| crystal | space group | case | functional | result |
|---|---|---|---|---|
| Ca2Al3O5(OH)3 | Cmce, no. 64 | - | r²SCAN | E_form -2.7 eV atom⁻¹ |
| NiRuPt6 | C2/m, no. 12 | 99Ru Mössbauer spectrum | r²SCAN | Ru isomer shift relative to Ru metal -0.40 mm/s; electric quadrupole interaction parameter eQV_zz for ruthenium 0.17 mm/s; Vzz at the Ru nucleus 2.21 ×10²¹ V/m²; quadrupole asymmetry parameter for ruthenium 0.20 |
| Ag2Zn2TeO6 | C2/m, no. 12 | - | r²SCAN | B/G ratio 3.10; longitudinal wave velocity 4.21 km/s; transverse acoustic velocity 2.00 km/s; average speed of sound 2.25 km/s; ΘD 279 K; κL,min 0.79 W/mK |
| TaZn | Cmme, no. 67 | - | r²SCAN | dip position in the reflection spectrum 460 nm; dip reflectance 48 % |
| HfNbCoSi2 | C2/m, no. 12 | - | r²SCAN | plasma frequency 2.11 eV; root-mean-square Fermi velocity 2.31 ×10⁵ m/s; ρ0λ product 27.9 ×10⁻¹⁶ Ω m²; minimum unscreened plasma frequency 2.01 eV; ωp,max 2.25 eV; electrical resistivity times electron mean free path (ρ·λ) for transport along the best axis 24.8 ×10⁻¹⁶ Ω m² |
| MgNiCl4 | Imma | - | r2SCAN+U | volume 22 Å³/atom |
| SrPa2Se5 | I4/mcm, no. 140 | - | r2SCAN+rVV10 | net magnetic moment μ 0.2 μB/atom |
| BaCuSi2As3 | Pnma, no. 62 | - | r²SCAN | Vzz at the Ba nucleus -3.76 ×10²¹ V/m²; quadrupole asymmetry parameter for barium 0.03; Ba NQCC (absolute value) 21.5 MHz; highest Ba NQR frequency 10.7 MHz; Vzz at the Cu nucleus 5.47 ×10²¹ V/m²; quadrupole asymmetry parameter for copper 0.10 |
| Y2NiRh3Ga4 | P-4m2, no. 115 | - | r²SCAN | Vzz at the Y nucleus 3.64 ×10²¹ V/m²; quadrupole asymmetry parameter for yttrium 0.18; Vzz at the Ni nucleus 0.82 ×10²¹ V/m²; quadrupole asymmetry parameter for nickel 0.00; Ni NQCC (absolute value) 3.22 MHz; highest Ni NQR frequency 1.61 MHz |
| K2PtSe2 | Immm, no. 71 | - | r2SCAN+rVV10 | mean Bader charge on potassium atoms 0.79 e; mean Bader charge on platinum atoms -0.16 e; mean Bader charge on selenium atoms -0.71 e |
| La2Zn4GaSi3 | P-4m2, no. 115 | - | r²SCAN | volume 19 Å³/atom |
| RbUO3Br | P2_1/m, no. 11 | - | r²SCAN | 4p-projected electron count per Rb site in the occupied bands 6.0; band center ε_4p − E_VBM of occupied Rb states -8.98 eV; 6d-projected electron count per U site in the occupied bands 1.7; band center ε_6d − E_VBM of occupied U states -3.34 eV; 5f-projected electron count per U site in the occupied bands 2.6; band center ε_5f − E_VBM of occupied U states -1.96 eV |
| CaBi2O5 | C2/c, no. 15 | - | r²SCAN | hole effective mass along the a axis 1.7 m_e; mh* (∥ b) 1.8 m_e; hole effective mass along c 12 m_e |
| MnNi2RhN | P4/mmm, no. 123 | - | r²SCAN | plasma frequency 3.37 eV; root-mean-square Fermi velocity 2.72 ×10⁵ m/s; ρ0λ product 12.8 ×10⁻¹⁶ Ω m²; minimum unscreened plasma frequency 2.85 eV; ωp,max 3.61 eV; electrical resistivity times electron mean free path (ρ·λ) for transport along the best axis 11.2 ×10⁻¹⁶ Ω m² |
| C14H10Br2N2 | P2_1/c, no. 14 | - | r2SCAN+rVV10 | mean Bader charge on carbon atoms 0.07 e; mean Bader charge on hydrogen atoms 0.08 e; mean Bader charge on nitrogen atoms -0.82 e; mean Bader charge on bromine atoms -0.10 e |
| NaPb2MnF11 | C2/m, no. 12 | - | r2SCAN+U | AFM–PM transition temperature TN 48 K; mean-field transition temperature TMF 91 K; paramagnetic Curie–Weiss temperature -114 K; spin-wave bandwidth 10 meV; maximum spin-wave velocity 7.1 km/s; minimum magnon velocity v_min 1.3 km/s |
| Sb16Te3 | R-3m, no. 166 | 121Sb Mössbauer spectrum | r2SCAN+rVV10 | site-averaged isomer shift δIS (rel. to InSb) -3.07 mm/s |
| Y3TiNi8 | R3m | - | r²SCAN | elastic stiffness constant C11 211 GPa; elastic stiffness constant C12 105 GPa; elastic stiffness constant C13 95.8 GPa; elastic stiffness constant C33 231 GPa; elastic stiffness constant C44 49.7 GPa; elastic stiffness constant C14 -4.2 GPa |
| Cs3Sr4F12 | Im-3, no. 204 | - | r²SCAN | E_form -3.5 eV atom⁻¹ |
| Zr3NiSi3 | C2/m, no. 12 | - | r²SCAN | intensity reflection coefficient at 450 nm 45 %; intensity reflection coefficient at 550 nm 47 %; intensity reflection coefficient at 633 nm 51 %; intensity reflection coefficient at 650 nm 51 % |
| Na3Sr2NpS6 | C2/m, no. 12 | - | r2SCAN+rVV10 | calculated smallest direct gap 0.83 eV; calculated SOC-corrected band gap 0.84 eV |
| In2SiSeS2 | P-1, no. 2 | - | r2SCAN+rVV10 | m*h (13° off [1−1−1]) 0.56 m_e; m*h (12° off [01−1]) 0.78 m_e; m*h (15° off [111]) 2.4 m_e |
| TmCr2Si2 | I4/mmm, no. 139 | - | r²SCAN | nearest-neighbour Si–Si distance 2.36 Å; Cr–Si nearest-neighbor distance 2.46 Å; Tm–Si nearest-neighbor distance 3.02 Å |
| Ta10Ge6C | P-31m, no. 162 | - | r²SCAN | lightness in the CIE L*a*b* color space 79; CIE 1976 a* coordinate -2; CIE b* 7; CIELAB chroma 7 |